| compound | space group | system | functional | remark | result |
|---|---|---|---|---|---|
| 1T-vanadium(IV) selenide | - | substitutional Bi on the Se site, 1 in 18 | DFT (LDA) | doubtful: the cells may differ in a second way, such as a distortion that only some of them made, so their differences needn't come from the stated change | electronic density of states near the Fermi level (within about 0.4 eV) 0.720 states/eV per atom; spin polarization near the Fermi level 12.86 %; total spin magnetic moment of the cell 6.823 μB; maximum site-projected spin moment 1.089 μB |
| rock-salt ScS | Fm-3m | Se substituting for S, 1 in 16 | DFT (LDA) | - | electronic density of states near the Fermi level (within about 0.4 eV) 0.564 states/eV per atom |
| Zr3Ag3S8 | R-3m | Li substituting for Ag (6-fold site), 1 in 6 | r2SCAN+SOC | - | electronic density of states near the Fermi level (within about 0.4 eV) 0.211 states/eV per atom |
| Sc3HfZr2Ru3Ir3 | Imm2 | - | hybrid DFT (HSE06) | - | electronic density of states near the Fermi level (within about 0.4 eV) 0.184 states/eV per atom; enthalpy of mixing ΔH$_{mix}$ from the F$\bar{4}$3m end members ScZrRuIr and ScHfRuIr 0.523 meV/atom |
| Rh$_{2}$PtS$_{4}$ | I4$_{1}$/amd | - | HSE03 | doubtful: it relaxed to a cell whose proportions differ from the given one's by over 8% | electronic density of states near the Fermi level (within about 0.4 eV) 0.209 states/eV per atom |
| Ni$_{5}$MnPd$_{2}$Pt$_{4}$Fe$_{4}$ | P2/m | - | hybrid DFT (HSE06) | - | electronic density of states near the Fermi level (within about 0.4 eV) 0.203 states/eV per atom; spin polarization near the Fermi level -16.16 %; maximum site-projected spin moment 4.180 μB |
| AlPd$_{2}$Nb | P4/mmm | neutral Nb-on-Pd antisite defect, 32-atom cell | DFT (PBEsol) | - | electronic density of states near the Fermi level (within about 0.4 eV) 0.612 states/eV per atom |
| PtSnS$_{2}$Te$_{2}$ | P3m1 | substitutional Br on the S site (site 1 of 2), 1 in 8 | r2SCAN+D3(BJ) | - | electronic density of states near the Fermi level (within about 0.4 eV) 0.338 states/eV per atom |